Simulation summary

H-terminated Si(111) (one H per surface Si atom), reaction Si-H* + GaMe3 → Si-GaMe2* + CH4 (ligand exchange on a hydrogen-ended surface), cell area 1.15 nm² by HSE06-D3(BJ)//r2SCAN+rVV10 (remark: its k-points omit Γ, so the gap may be too wide) -> slab LUMO energy relative to vacuum after the reaction step (any gaseous product removed) -3.23 eV